| Compound | Case | Theory | Remark | Result |
|---|---|---|---|---|
| the reaction CH2NH2* → CH2NH* + H* on Pt(111) | - | RPBE//rev-vdW-DF2 | - | forward activation barrier from the adsorbed reactant 1.32 eV |
| reaction Ru(Me-amd)2(CO)2* → Ru(CH3NC(CH3)NCH2)(Me-amd)(CO)2* + H* on Ru(0001) precovered with 5.7 CO per nm² | 1.59 nm² cell, Me-amd: N,N'-dimethylacetamidinate | optB88-vdW//rev-vdW-DF2 | the same calculation in rev-vdW-DF2 missed its lab check on clean surfaces' barriers | forward activation barrier from the adsorbed reactant 0.65 eV; saddle-point energy with respect to the gaseous reactant -3.63 eV |
| cleavage of SiH$_4$* into SiH$_3$* + H* on a tetragonal MoSi$_2$(112) slab terminated by Si and pre-covered by 1.8 C$_6$H$_6$ per nm² | supercell area of 1.65 nm² | rev-vdW-DF2 | this method missed its lab check on clean surfaces' barriers | forward activation barrier from the adsorbed reactant 0.47 eV; saddle-point energy with respect to the gaseous reactant 0.16 eV |
| reaction chd* → cyclo[CH2CHCHCHCHCH]* + H* on Rh(111) precovered with 1.3 hfac per nm² | 1.57 nm² cell, chd: 1,3-cyclohexadiene, hfac: hexafluoroacetylacetonate | RPBE//rev-vdW-DF2 | - | forward activation barrier from the adsorbed reactant 0.30 eV |
| ScSi(010) surface reaction cyclo[C(CH$_3$)(SiI)CHCHCHCH](ad) → cyclo[C(CH$_3$)(Si)CHCHCHCH](ad) + I(ad) (Sc/Si-terminated, axis convention c < a < b) | - | RPBE//rev-vdW-DF2 | the top lies below the separated reactants or products | forward activation barrier from the adsorbed reactant -0.02 eV |
| reaction AlCl* → Al* + Cl* on Al/Rh-terminated RhAl(110) precovered with 8.9 O per nm² | supercell area of 1.01 nm² | r²SCAN+rVV10//rev-vdW-DF2 | the same calculation in rev-vdW-DF2 missed its lab check on clean surfaces' barriers; the surface itself rearranges; the layer rearranges into a higher form than its reference, and a lower one may exist; the saddle has no imaginary mode on a rigid slab; may include a further rebuilding of the surface | forward activation barrier from the adsorbed reactant 1.41 eV |
| the reaction N2O* → NO* + N* on Ir(111) precovered with 7.8 Cl per nm² | 1.03 nm² cell | optB88-vdW//rev-vdW-DF2 | the same calculation in rev-vdW-DF2 missed its lab check on clean surfaces' barriers; the search may have missed a lower arrangement of the layer; an earlier saddle may be higher | forward activation barrier from the adsorbed reactant 0.97 eV; saddle-point energy with respect to the gaseous reactant 0.74 eV |
| reaction SiH3N(CH3)2* → N(CH3)2* + SiH3* on Si-terminated MnP-type RhSi(011) (axes b < a < c) precovered with 3.8 N(CH3)2 per nm² | supercell area of 1.58 nm² | RPBE//rev-vdW-DF2 | an adsorbed state may be short-lived; it may split as it lands; the layer rearranges into a higher form than its reference, and a lower one may exist; only an estimate, as no saddle converged; the reactant is unbound in this method, so this means little | forward activation barrier from the adsorbed reactant 1.39 eV |